Within HSE06@PBE, cubic CdTe2 (#205) is found to have a computed minimum direct energy gap of 1.108 eV.
Within DFT-PBE, orthorhombic KLiTa2O6 (#65) is found to have a computed band gap of 2.20 eV.
Within PBE+D3(BJ), orthorhombic TeO2 (#26) is found to have a volumetric mass density of 5.748 g/cc, a lattice parameter a of 5.345 angstrom and a unit-cell edge length c of 7.862 angstrom. When TeO2 (tetragonal, P41212) is measured, the density is 6.018 g/cm³ (298 K, X-ray density).
cubic PtTl4 (#229) (pressurized to 3 GPa) was studied in DFT (LDA), where its density of electronic states g(E) within roughly 0.2 eV on either side of the Fermi level equals 0.511 states/eV per atom.
A sheet of CuI (in-plane uniaxial ε = -1.5%, ⊥ shortest lattice translation) was studied in HSEsol, where its valence band maximum below the vacuum level equals 5.74 eV.
Al3B2P2As3 (R3m) (-3% biaxial strain in the (11-20) plane, other dimensions held) was studied in DFT-PBE, where its electron effective mass equals 0.39 m₀.
Within DFT-PBE, rhombohedral InAlAsBi (#160) is found to have a frequency of the lowest Γ-point optical mode (negative values denote imaginary frequencies) of 37.68 1/cm.
Within PET-OMAD-S+D3(BJ) (machine-learned potential), trigonal ordered InSe0.75S0.25 (#156) (remark: without LO-TO splitting) is found to have an ω_max(Γ) of 268 1/cm.
Within DFT-PBEsol, tetragonal BaPd2PAs (#99) is found to have a lattice parameter a of 4.276 angstrom, a unit-cell edge length c of 5.669 angstrom, a volumetric mass density of 7.306 g/cc, an average nearest-neighbor distance ⟨d_NN⟩ of 2.629 angstrom, a shortest center-to-vertex distance in the Ba coordination polyhedron of 3.363 angstrom and a longest Ba–X distance (X = first-shell neighbor) of 3.625 angstrom.
Within DFT-PBEsol, monoclinic In5N2As3 (#5) is found to have a lattice parameter a of 12.38 angstrom, a b lattice parameter of 5.645 angstrom, a unit-cell edge length c of 8.809 angstrom, a volumetric mass density of 6.192 g/cc, an average nearest-neighbor distance ⟨d_NN⟩ of 2.316 angstrom and an angle between the a and c axes of the conventional cell of 133.9 deg.
monoclinic GeSi2O6 (#5) (+1% (100) biaxial strain) was studied in AM05, where its electron effective mass equals 0.56 m₀.
delta-TaN was studied in PET-OMAD-S (machine-learned potential), where its isotropic aggregate V_P equals 6.107 km s⁻¹, its speed of sound (shear waves, polycrystal) equals 3.140 km s⁻¹ and its θ_D^el equals 478.7 K.